First-principles data

We ran PET-OMAD-S (machine-learned potential) on a neutral Ti vacancy in TiMoN (space group #129) (24-atom supercell, referenced to the pure elements) and found that its formation energy is 4.9 eV.

We ran hybrid DFT (HSE06) on a Zn dopant on an In site in SrInP (space group #156) (1/9 substitution) (remark: doubtful: it includes the strain energy of another functional's geometry) and found that its substitution energy is 0.7 eV.

When a Co dopant on a Fe site in LiSr$_{2}$Fe$_{2}$N$_{3}$ (space group #15) (1/8 substitution) is calculated with DFT (r2SCAN), the net spin moment of the cell is 1 μB and the largest spin moment on one atom is 2.565 μB.

When Er substituting for Ti in BaTiO3 (space group Amm2) (1 in 8) is calculated with DFT (PBEsol), the calculated widest gap near the Fermi level is 1.923 eV and the calculated gap between filled and empty levels is 0.045 eV. Experimentally, BaTiO3 (P4mm) has a band gap of 3.2 eV (undoped).

When Cu2HgGeSe2Te2 (space group C2) is calculated with DFT (PBEsol), the density of states within about 0.4 eV of the Fermi level is 0.147 states/eV per atom.

We ran DFT (PBEsol) on an Al dopant on an In site (site 1 of 3) in Ag$_{2}$In (space group #187) (1/16 substitution) (remark: doubtful) and found that its density of states within about 0.4 eV of the Fermi level is 0.250 states/eV per atom.

When CoPd$_{2}$PtSe$_{6}$ (space group #148) is calculated with DFT (PBEsol), the elastic constant C33 is 95.10 GPa, the elastic constant C44 is 27.15 GPa, the highest zone-centre vibration of the computed cell is 230.7 cm⁻¹, the energy of mixing from CoPd3Se6 and CoPt3Se6 in the R-3 structure is 19.22 meV/atom, the Poisson's ratio (Hill average) is 0.341 and the longitudinal speed of sound in a polycrystal is 3.766 km/s.

We ran DFT (r2SCAN) on Ba4V2Se5S3 (space group P1) and found that its density of states within about 0.4 eV of the Fermi level is 0.269 states/eV per atom, its spin polarisation near the Fermi level is 99.55 %, its largest spin moment on one atom is 1.046 μB and its energy of mixing from Ba2VS4 and Ba2VSe4 in the P21/m structure is -9.359 meV/atom.

When W$_{3}$S$_{7}$O$_{2}$ (space group #65) is calculated with DFT (r2SCAN), the volume is 25 Å³ per atom.

We ran PBEsol+DMFT on a (100) film of GdVO4 (about 7 Å thick, with Se for the outermost O) and found that its largest lasting moment of a d shell in the paramagnet is 0.000 μB and its largest instantaneous moment of a d shell is 1.552 μB.

When TiW$_{4}$Si$_{10}$ (space group #139) is calculated with DFT (r2SCAN), the formation energy is -0.3 eV per atom.

When a neutral S vacancy (site 2 of 2) in a sheet of Pt$_{3}$TeS$_{4}$Se (supercell of 36 atoms) is calculated with r²SCAN+rVV10 (remark: doubtful), the electron affinity is 4.4 eV.

When W$_{2}$TiSi$_{2}$C$_{5}$ (space group #156) is calculated with DFT (r2SCAN), the lattice constant a is 3.143 Å and the lattice constant c is 13.93 Å.

When the (110) TaCo$_{2}$Al surface (space group #225) (film thickness 6.2 Å) is calculated with EAM (force field), the surface energy is 1.6 J/m².

When the (100) BaRuIrAs$_{2}$ surface (space group #119) (film thickness 8.2 Å) is calculated with HISS, the work function is 4.0 eV.

We ran DFT (LDA) on the (100) surface of BaCoAuP (space group P4/nmm) (3.8 Å film) and found that its net magnetic moment is 0.0 μB per atom.

We ran DFT (r2SCAN) on a La dopant on a Sr site (4-fold site) in Sr$_{5}$Ge$_{3}$ (space group #140) (5% La substitution) (remark: doubtful: the average over energy may be far from the value at the Fermi level itself, and can even change the other way) and found that its density of states within about 0.4 eV of the Fermi level is 0.333 states/eV per atom.

We ran DFT (r2SCAN) on the (101) Y$_{5}$RhPd$_{4}$ surface (space group #123) (film thickness 10.1 Å) and found that its density of states within about 0.2 eV of the Fermi level is 0.535 states/eV per atom.

When NbWMo (space group #12) is calculated with DFT (r2SCAN), the volume is 16 Å³ per atom.

We ran SG4 on an Au dopant on an Ag site in ScPd$_{9}$Ag$_{2}$ (space group #123) (1/8 substitution) and found that its density of states within about 0.4 eV of the Fermi level is 0.910 states/eV per atom.

When fcc elemental rhodium is calculated with DFT (PBEsol), the density of states within about 0.4 eV of the Fermi level is 1.381 states/eV per atom.

When the neutral Sn self-interstitial in La$_{8}$Sn$_{5}$P (space group #82) (supercell of 28 atoms) is calculated with r²SCAN+SOC, the density of states within about 0.4 eV of the Fermi level is 0.712 states/eV per atom.

We ran HSE12s on neutral W on the Nb site in TaNb$_{2}$WSe$_{8}$ (space group #44) (supercell of 24 atoms) (remark: doubtful: the cell's symmetry or starting geometry may have kept it from a lower structure) and found that its density of states within about 0.4 eV of the Fermi level is 0.391 states/eV per atom.

We ran vdW-DF-cx on the (100) Pd$_{7}$In surface (space group #139) (film thickness 7.8 Å) and found that its work function is 4.9 eV.